crystal  space group  theory  result
CaAgZn  Pnma  DFT (r2SCAN)  unscreened plasma energy of free electrons 5.17 eV; least unscreened plasma energy over polarisations 4.50 eV; lowest plasmon 9.07 eV; plasmonic quality −ε1/ε2 at 633 nm 0.84; sunlight absorbed by an opaque piece 27 %; daylight through a 10 nm film 31 %
Sr3ScZr2As6  C2/m  r2SCAN+rVV10  unscreened plasma energy of free electrons 2.59 eV; least unscreened plasma energy over polarisations 2.01 eV; lowest plasmon 15.53 eV; sunlight absorbed by an opaque piece 61 %; daylight through a 10 nm film 41 %; width of hyperbolic range 0.00 eV
La2Ag2In3  C2/m  DFT (r2SCAN)  unscreened plasma energy of free electrons 3.43 eV; least unscreened plasma energy over polarisations 3.10 eV; lowest plasmon 11.46 eV; plasmonic quality −ε1/ε2 at 633 nm 0.25; sunlight absorbed by an opaque piece 40 %; daylight through a 10 nm film 26 %
CaNSnSr2  P4/mmm  r2SCAN+rVV10  unscreened plasma energy of free electrons 2.71 eV; least unscreened plasma energy over polarisations 2.16 eV; lowest plasmon 2.09 eV; width of clear window above plasmon 0.00 eV; sunlight absorbed by an opaque piece 65 %; daylight through a 10 nm film 69 %
CaY$_3$Rh$_8$  R3m, rhombohedral  DFT (r2SCAN)  unscreened plasma energy of free electrons 4.11 eV; least unscreened plasma energy over polarisations 4.01 eV; lowest plasmon 9.81 eV; plasmonic quality −ε1/ε2 at 633 nm 0.74; sunlight absorbed by an opaque piece 33 %; daylight through a 10 nm film 23 %
W$_2$RuB$_2$  P4/mnc, tetragonal  DFT (r2SCAN)  unscreened plasma energy of free electrons 2.46 eV; least unscreened plasma energy over polarisations 2.19 eV; plasmonic quality −ε1/ε2 at 633 nm 0.17; sunlight absorbed by an opaque piece 37 %; daylight through a 10 nm film 15 %; width of hyperbolic range 0.00 eV
CaYPdAg  F$\bar{4}$3m, cubic  DFT (r2SCAN)  unscreened plasma energy of free electrons 5.85 eV; lowest plasmon 9.98 eV; plasmonic quality −ε1/ε2 at 633 nm 0.83; sunlight absorbed by an opaque piece 37 %; daylight through a 10 nm film 51 %; mean interband ε2 from 800 to 2500 nm 8.1
CaScPt$_2$  P4/mmm, tetragonal  DFT (r2SCAN)  unscreened plasma energy of free electrons 6.28 eV; lowest plasmon 11.07 eV; plasmonic quality −ε1/ε2 at 633 nm 1.1; sunlight absorbed by an opaque piece 33 %; daylight through a 10 nm film 44 %; width of hyperbolic range 0.00 eV
LaMg2  P6/mmm  DFT (r2SCAN)  unscreened plasma energy of free electrons 3.79 eV; least unscreened plasma energy over polarisations 2.94 eV; lowest plasmon 11.18 eV; plasmonic quality −ε1/ε2 at 633 nm 0.72; sunlight absorbed by an opaque piece 32 %; daylight through a 10 nm film 28 %
BaPdSb  I41md  r2SCAN+rVV10  unscreened plasma energy of free electrons 3.15 eV; least unscreened plasma energy over polarisations 2.65 eV; lowest plasmon 11.66 eV; plasmonic quality −ε1/ε2 at 633 nm 0.08; sunlight absorbed by an opaque piece 57 %; daylight through a 10 nm film 49 %
Au3GaSn  P21/m  DFT (r2SCAN)  unscreened plasma energy of free electrons 5.93 eV; least unscreened plasma energy over polarisations 4.97 eV; lowest plasmon 11.67 eV; plasmonic quality −ε1/ε2 at 633 nm 0.79; sunlight absorbed by an opaque piece 27 %; daylight through a 10 nm film 22 %
Pd$_2$Pt  I4/mmm, tetragonal  DFT (r2SCAN)  unscreened plasma energy of free electrons 7.31 eV; least unscreened plasma energy over polarisations 7.03 eV; plasmonic quality −ε1/ε2 at 633 nm 1.1; sunlight absorbed by an opaque piece 22 %; daylight through a 10 nm film 20 %; width of hyperbolic range 0.00 eV